Calculated properties

rhombohedral Mg2AuZn3 (No. 166), Pb_{Mg}, 12.5% Pb | OFR2 (remark: doubtful) | N(E) within ~0.4 eV of EF: 0.283 states/eV per atom
WC-type MoC, Pb_{Mo}, 1 in 18 | BLYP | N(E) within ~0.4 eV of EF: 0.291 states/eV per atom
MoPd6Al (P4/mmm), Pb substituting for Mo, 1 in 4 | r2SCAN+SOC | N(E) within ~0.4 eV of EF: 0.513 states/eV per atom | total spin moment ms of the cell: 2.978 μ_B | largest atomic spin magnetic moment: 1.138 μ_B | largest absolute orbital contribution to an atom's magnetic moment: 0.022 μ_B
orthorhombic TaV3Pt8Ni4 (No. 23) | DFT (r2SCAN) | N(E) within ~0.4 eV of EF: 0.796 states/eV per atom | electron spin polarization in an energy window around EF: 44.58 % | largest atomic spin magnetic moment: 1.209 μ_B | ΔH_mix relative to TaPt2Ni (I-4m2) and VPt2Ni (I-4m2): -2.422 meV/atom
monoclinic Zr8C2SO (No. 12) | rev-vdW-DF2 | N(E) within ~0.4 eV of EF: 0.776 states/eV per atom
tetragonal Ti2NbPd9 (No. 123), neutral Vac_{Pd} (site 3 of 4), 48-atom cell | DFT (r2SCAN) | N(E) within ~0.4 eV of EF: 1.032 states/eV per atom
TaMo3S4Se4, sheet | hybrid DFT (HSE06) | N(E) within ~0.4 eV of EF: 0.195 states/eV per atom
trigonal Sc3N2 (No. 164), neutral Vac_{N}, 35-atom cell | hybrid DFT (HSE06) | N(E) within ~0.4 eV of EF: 0.367 states/eV per atom
tetragonal TiCo2Al5 (No. 139), neutral C_{i}, 32-atom cell | DFT (PBEsol) | N(E) within ~0.4 eV of EF: 0.445 states/eV per atom
rhombohedral Zr2Ta3Fe (No. 166) | WC | N(E) within ~0.4 eV of EF: 0.859 states/eV per atom
LaGaBi2 (P6/mmm), Ge substituting for Bi (next to 4 Bi and 4 La), 1 in 24 | DFT (PBEsol) | N(E) within ~0.4 eV of EF: 0.372 states/eV per atom
cubic MoCr4Pt (No. 216), Mn_{Cr}, 1 in 16 | DFT (PBEsol) | N(E) within ~0.4 eV of EF: 0.929 states/eV per atom
tetragonal ZrW2CrN2 (No. 99) | OFR2 (remark: doubtful) | N(E) within ~0.4 eV of EF: 0.344 states/eV per atom
cubic YbPd2 (No. 227) | DFT (PBEsol) (remark: doubtful: two programs disagree under PBEsol) | N(E) within ~0.4 eV of EF: 5.261 states/eV per atom
tetragonal YRhPtSi2 (No. 129), neutral Pt_{Y}, 40-atom cell | WC | N(E) within ~0.4 eV of EF: 0.366 states/eV per atom
tetragonal Pd5ZnP (No. 123) | OFR2 | N(E) within ~0.4 eV of EF: 0.483 states/eV per atom